Calculated properties

Compound	System	Functional	Remark	Result
SiH2Cl2(ads) → SiHCl2(ads) + H(ads) on Si-terminated PtSi(011) (axes b < a < c)	-	optB88-vdW//rev-vdW-DF2	the same calculation in rev-vdW-DF2 missed its lab check	activation energy from the adsorbed reactant 0.40 eV; apparent activation barrier, referenced to the gas-phase reactant -0.06 eV
monoclinic hafnium oxide	Te-for-O substitution, O site, CN = 4 (Hf), d_avg = 2.20 Å, M = 1 μB (q = +5), 0 μB (q = +4), metastable at q = +5	r²SCAN	it has rearranged away from the named sites; one charge is never the lowest (negative U); an unsure charge correction; the host also self-traps holes; such energies were too low in their lab check	vertical excitation energy from the VBM to the defect level, initial charge state +5 1.09 eV
InGaZnO4 in the amorphous state	O atom (bonded to 1 In, 1 Ga and 2 Zn; 3.26 Å from the defect) at an O vacancy holding one H (charge +1; as H on metal; the missing O was bonded to 2 In, 1 Ga and 1 Zn; nearest metals Ga at 2.0 Å, In at 2.3 Å, Zn at 2.3 Å, In at 2.4 Å and Zn at 3.3 Å)	LAK on r²SCAN geometries	such values missed their lab check; a learned potential made the glass	NQCC C_Q for ¹⁷O -2.24 MHz
Si(111), with one H on each top Si atom, then modified (H replaced by Cl: 0.9 per nm²)	recoil ejection of SiCl from the surface, kick along the outward normal to the group SiCl as a whole, which has 3 Si-Si bonds to the surface and whose Si lies 2.09 Å below the highest atom, 1.15 nm² cell at 0 K, one trajectory after a recoil of 9.622 eV	r²SCAN molecular dynamics	-	maximum restoring force on SiCl 4.88 eV/Å; vertical displacement of SiCl at maximum force 1.18 Å; polar emission angle of SiCl on clearing the surface 1 °; tangential translational energy of the SiCl fragment as it breaks free of the surface 0.00 eV; kinetic part of the SiCl rovibrational energy at escape 0.36 eV; slab kinetic energy as SiCl clears the surface 1.40 eV
transition state of the gas-phase reaction Ru(cymene) + Si(OH)4 → RuH(OSi(OH)3)(cymene)	singlet path; second reactant: a molecular model of a silanol, in a model with no Si-H; surface modeled: silica; cymene: p-cymene	ωB97X-D3(BJ)	another of the model's groups binds in the highest saddle, which may lie too low	modulus of the imaginary frequency ω‡ 1084 cm^-1; ruthenium–silicon interatomic distance for the additional bond joining the reactants 2.68 Å; Ru-Si Mayer bond order (extra bond between the reactants) 0.12; ruthenium–oxygen interatomic distance for the additional bond joining the reactants 2.27 Å; Ru-O Mayer bond order (extra bond between the reactants) 0.26; Hirshfeld fragment charge (first reactant) 0.12 e
reaction AlH(acac)* → AlH* + acac* on Al-terminated RuAl(100)	acac: acetylacetonate	harmonic transition-state theory on optB88-vdW//rev-vdW-DF2	the same calculation in rev-vdW-DF2 missed its lab check on barriers; an earlier saddle may be higher; the saddle is mainly another motion than the bond's breaking	log10(k_f/s⁻¹) at 200 °C -2.9; log10(k_f/s⁻¹) at 300 °C 0.2; log10(k_f/s⁻¹) at 400 °C 2.3; log10 of the reverse rate coefficient in s⁻¹ per surface site at 300 °C, for unit coverages of the reacting species 10.4
CF2 on a suspended single layer of MoS2	undissociated, 0.72 molecules/nm²	r²SCAN+rVV10	not checked against measurements	E_ads (negative for stable adsorption) -0.18 eV
reaction ScCp2Cl* + H* → ScCpCl* + CpH* on Al/Sc-terminated Al3Sc(111)	-	harmonic transition-state theory on r²SCAN+rVV10//rev-vdW-DF2	the same calculation in rev-vdW-DF2 missed its lab check on barriers; DFT didn't follow the whole path; an earlier saddle may be higher	log₁₀(k_1/s⁻¹), forward step, per site with θ = 1 for each adsorbed reactant, T = 200 °C 6.0; log₁₀(k_1/s⁻¹), forward step, per site with θ = 1 for each adsorbed reactant, T = 300 °C 7.1; log₁₀(k_1/s⁻¹), forward step, per site with θ = 1 for each adsorbed reactant, T = 400 °C 7.9; log10 of the reverse rate coefficient in s⁻¹ per surface site at 300 °C, for unit coverages of the reacting species 8.7
periclase (magnesium oxide)	As-for-O substitution, q = -1, n_def = 1 × 10²⁰ cm⁻³, no scattering by free carriers	PBEsol (partly with r²SCAN force constants) + T-matrix and Boltzmann transport	the same calculation in r2SCAN missed its lab check on dopants that give free carriers; the defect's scattering is probably a little low	lattice thermal conductivity (LTC) at T = 200 K 49.6 W m⁻¹ K⁻¹; lattice thermal conductivity (LTC) at T = 400 K 27.6 W m⁻¹ K⁻¹; lattice thermal conductivity (LTC) at T = 600 K 19.0 W m⁻¹ K⁻¹
gas-phase reaction WBr4 + SiH4 → WHBr3 + SiH3Br	-	transition-state theory on ωB97M(2)//PBE0-D3(BJ)	not checked against measurements; oxidative addition wasn't searched	log10 of the rate per molecule in s⁻¹ at a co-reactant partial pressure of 100 Pa and 200 °C -5.5; log10 of the rate per molecule in s⁻¹ at a co-reactant partial pressure of 100 Pa and 300 °C -3.9; log10 of the rate per molecule in s⁻¹ at a co-reactant partial pressure of 100 Pa and 400 °C -2.8
reaction Ru(CH2CHCHCH2)(PhEt)* → Ru(CH2CHCHCH2)* + PhEt* on Ru(0001)	PhEt: ethylbenzene	harmonic transition-state theory on optB88-vdW//rev-vdW-DF2	the same calculation in rev-vdW-DF2 missed its lab check on barriers	log10(k_f/s⁻¹) at 200 °C 11.9; log10(k_f/s⁻¹) at 300 °C 12.1; log10(k_f/s⁻¹) at 400 °C 12.3; log10 of the reverse rate coefficient in s⁻¹ per surface site at 300 °C, for unit coverages of the reacting species 3.5; log₁₀ of the surface reaction probability per collision from the gas phase at 300 °C 0.0
alpha-alumina	vacancy–N defect pair (V_Al–N_O), charge -3, spin 1/2, about C1 symmetry, nucleus: Al with 5 O at 1.85 to 2.00 Å and 1 N at 1.89 Å, 1.89 Å from the atom with the most spin	HSE	-	²⁷Al quadrupolar coupling constant -6.09 MHz; η 0.48; Voronoi spin population of the atom -0.001 electrons; integrated s spin density inside the atomic PAW sphere -0.003 electrons; spin-up minus spin-down p occupation in the atom's PAW sphere -0.005 electrons; d-orbital spin population in the atom's PAW sphere 0.001 electrons
amorphous HfO2 layer between (001)-oriented TiN electrodes with an additional 5.2 oxygen atoms per square nanometre	Ti atom (bonded to 5 N at 2.04 to 2.13 Å and 1 O at 2.20 Å; bonded to the added O; 2.2 Å into the electrode from the electrode's outer plane) at interstitial O (2.3 Å into the electrode from the electrode's outer plane) in a stack	r²SCAN	one small model of the interface; the stack has a lower, rebuilt form; includes a wider rearrangement of the stack	Ti Bader charge (ground state) 1.93 e
gas-phase ion-pair formation e⁻ + BMe2(SMe) → BMe2⁺ + SMe⁻ + e⁻	-	ωB97M-V//ωB97X-D3(BJ)	not checked against measurements	thermochemical reaction threshold ΔE(0 K) 8.66 eV
intermediate in the aqueous cleavage of the Si-O bond of Si(OH)F2-OSiH3 (a cluster model of SiO2) by HF with HCl	3 further explicit waters, etchant at 1 mol/L, its parts already together, associative path; at this point: adduct	ωB97M-V/SMD//B3LYP-D4	-	Wiberg bond index (WBI) for the Si-O bond to the departing group 0.64; IAO partial charge of the central Si 2.01 e; intrinsic atomic orbital (IAO) charge of the departing oxygen -0.99 e
MoF6 + SiH3 → MoF5 + SiH3F reaction with all species adsorbed on Si-terminated Mo3Si(110)	-	harmonic transition-state theory on optB88-vdW//rev-vdW-DF2	the same calculation in rev-vdW-DF2 missed its lab check on barriers; DFT didn't follow the whole path; further bonds break past the saddle	log₁₀(k_1/s⁻¹), forward step, per site with θ = 1 for each adsorbed reactant, T = 200 °C 5.4; log₁₀(k_1/s⁻¹), forward step, per site with θ = 1 for each adsorbed reactant, T = 300 °C 6.5; log₁₀(k_1/s⁻¹), forward step, per site with θ = 1 for each adsorbed reactant, T = 400 °C 7.2; log10 of the reverse rate coefficient in s⁻¹ per surface site at 300 °C, for unit coverages of the reacting species -3.9
SiH2Cl2 adsorbed on Si-terminated ZrSi2(021) (axes c < a < b)	-	detailed balance with unit sticking on r²SCAN+rVV10//rev-vdW-DF2	the same calculation in rev-vdW-DF2 missed its lab check on binding energies	log₁₀ of the desorption rate coefficient in s⁻¹ at 200 °C 11.8; log₁₀ of the desorption rate coefficient in s⁻¹ at 300 °C 12.5; log₁₀ of the desorption rate coefficient in s⁻¹ at 400 °C 13.0
gas-phase dissociative electron attachment e⁻ + AlH(OEt) → AlH + OEt⁻	-	B2GP-PLYP-D3(BJ)//ωB97X-D3(BJ)	not checked against measurements	thermochemical reaction threshold ΔE(0 K) 1.89 eV
the gas-phase reaction [CaF2]2 → 2 CaF2	-	ωB97M(2)//PBE0-D3(BJ)	not checked against measurements	Δ_dissH(298 K) 273.9 kJ/mol
amorphous Si3N4 film surface with NH2 and NH site densities of 4.3 and 4.3 nm⁻², respectively	reaction N-H* + HfCl4 → N-HfCl3* + HCl at a full inhibitor layer of pivalic acid (bound by tBuCOOH + NH2* → C5H9O2* + NH3; 3.4 per nm²), less one molecule per cell,, surface cell area 1.16 nm²	ωB97M-V//r²SCAN+rVV10	not checked against measurements; from a constrained structure, not a true saddle; its edge-sharing tetrahedra may be unusually reactive; one patch of a glass that a learned potential made; the slab has a lower form; the true top may be higher	apparent activation energy relative to the separated reactants 0.32 eV; surface reaction barrier starting from the adsorbed state 2.02 eV; E_TS(inhibited) − E_TS(uninhibited), each at its best site 1.64 eV
free pair of neutral antimony and tantalum atoms	most stable electronic state found, E = 0 for the dissociated atoms	scalar-relativistic PBE0	not checked against measurements	pair potential V(r) at r = 0.9 Å 448.3 eV; pair potential V(r) at r = 1 Å 285.3 eV
Si0.5Ge0.5(100)-(2×1), with one F on each dimer atom	etch step F2(g) → F (on its neighbour Si and a further Si) + F (on its neighbour Si), with the surface's Si-Si parted (the first reaction of F2 near the Ge-Si dimer bond of (*Si)2(*SiF)GeF), initial first coordination shell of one Ge: F at 1.74 Å and Si at 2.40, 2.41, 2.46 Å, in-plane cell area 1.22 nm²	rev-vdW-DF2//r²SCAN+rVV10	not checked against measurements; one random arrangement of the alloy	initial-state adsorption energy E_ads (negative values indicate binding) -0.11 eV; ΔE from the separated reactants to the product -6.00 eV
AsEt3 adsorbed on bare Cu(111)	undissociated, 0.67 molecules/nm²	r²SCAN+rVV10	-	q_ads (Bader, net) 0.21 e; adsorption-induced work function change -1.06 eV
gas-phase dissociation Rh(allyl)(CO)2⁺ → Rh(allyl)(CO)⁺ + CO	-	ωB97M-V//ωB97X-D3(BJ)	not checked against measurements; far from the other functionals	energy of dissociation at 0 K 1.34 eV